SrIr₂In₂ (space group #139) / SevenNet-l3i5 (machine-learned potential) / single-crystal elastic constant C44 16.02 GPa / Poisson's ratio from the Hill-averaged bulk and shear moduli 0.414 / vL (polycrystal) 3.291 km s⁻¹ / polycrystalline shear wave velocity 1.260 km s⁻¹ / Debye temperature derived from elastic moduli 148.9 K
Mg₃YSc₃, (0001) thin film, about 13 Å thick (on the ordered crystal's own axes), with Zn for the outermost Mg / DFT-PBEsol / average nearest-neighbour interatomic distance 2.869 angstrom / out-of-plane distance between the outermost atoms 10.77 angstrom / nearest-neighbor distance between a substituted site and the rest of the film 2.701 angstrom
Na4GaI5 (space group C2/m), (100) surface, 6.6 Å film / SCAN / electron affinity 2.29 eV
potassium lanthanum sulfide(112̄0) surface (space group #166), 12.7 Å film / mBEEF (remark: doubtful: it includes the strain energy of another functional's geometry) / surface formation energy 0.66 J/m2
Cs₂PdAuO₄ (space group #38), neutral Pdᵢ, 32-atom cell, from the pure elements / DFT-PBEsol / defect formation enthalpy ΔHf 0.70 eV
CaCu₂GeS₄(100) surface (space group #121), 5.8 Å film / DFT-PBEsol / electron affinity 3.73 eV
BeHg₂Te₃(100) surface (space group #36), 13.1 Å film / HISS / calculated band gap Eg 2.10 eV
CaZnSi (space group #194), neutral V_Zn, 54-atom cell / HSE12 / near-Fermi-level density of states (DOS, window half-width ≈ 0.4 eV) 0.091 states/eV per atom
Cs₂PdH₄(100) surface (space group #136), 15.3 Å film / DFT-HSE06 / surface formation energy 0.16 J/m2
Ti₂Fe₃Sb₂ (space group #160) / PBEsol+DMFT / largest lasting magnetic moment of any d shell in the paramagnetic regime 0.115 μB / largest instantaneous d-shell magnetic moment 1.619 μB
molybdenum mononitride (space group #159), Zn_Mo (site 1 of 2), 1 in 24 / PET-OMat-S (machine-learned potential) / substitutional energy 1.84 eV
Ti₃Mo₂Co(101) surface (space group #123), 11.6 Å film / optB88-vdW / vacuum work function 3.33 eV
RaSr₃S₄ (space group #65), neutral V_Ra, 32-atom cell / DFT-r2SCAN / total magnetization of the cell 1.98 μB / highest spin moment of any atom 0.254 μB
Ba3PbCa4Te8 (space group I4/mmm) / WC / CBM effective mass 0.39 m_e
Pb₅ZnS₅Te (space group #1), neutral V_Pb (next to 3 S), 24-atom cell, from the pure elements / PET-MAD-S 1.6 (machine-learned potential) / defect formation enthalpy ΔHf 2.33 eV
Ca₂RuAg₃O₆ (space group #12), Cd_Ag (3-fold site), 1 in 9 / DFT-r2SCAN (remark: not the ground state) / substitutional energy -0.84 eV
Au₃Sn₃Bi (space group #148) / DFT-HSE06 / calculated band gap Eg 0.00 eV
MgHg2Te3 (space group Imm2), Be substituting for Mg, 1 in 5 / BEEF-vdW / calculated largest spacing between adjacent energy levels near the Fermi level 0.276 eV / calculated ε(lowest unoccupied) − ε(highest occupied) 0.276 eV
InAl₅Sb₅As (space group #6) / PET-MAD-S 1.6 (machine-learned potential) / GH 26.30 GPa / Young's modulus E in the Hill approximation 67.44 GPa / highest phonon frequency at q = 0 for the cell used in the calculation 340.9 cm^-1 / excess enthalpy over a mechanical mixture of Pm InAl₅Sb₆ and Pm InAl₅As₆ 12.09 meV/atom / Poisson's ratio from the Hill-averaged bulk and shear moduli 0.282 / Vickers hardness predicted by an empirical model 3.971 GPa
SrGa₂S₂Se₂ (space group #66), neutral S_Se, 42-atom cell, from the pure elements / PET-OMat-S+D3(BJ) (machine-learned potential) / defect formation enthalpy ΔHf -0.39 eV
V₈W(101) surface (space group #139), 5.7 Å film / r2SCAN+D3(BJ) / near-Fermi-level density of states (DOS, window half-width ≈ 0.2 eV) 1.307 states/eV per atom
Mn5Co2 (space group C2/c), (001) surface, 12.4 Å film / DFT-PBEsol (remark: doubtful) / surface formation energy 3.63 J/m2
Ge₃Bi₂S₆ (space group #160), neutral V_S (site 1 of 6), 33-atom cell / r2SCAN+rVV10 / avg. 1NN radial relaxation around the defect (+ outward, − inward) 0.094 angstrom / greatest distance moved by any host atom 0.670 angstrom
ZrTi₂N₃ (space group #164), neutral V_N (site 2 of 4), 48-atom cell / DFT-HSE06 / near-Fermi-level density of states (DOS, window half-width ≈ 0.4 eV) 0.314 states/eV per atom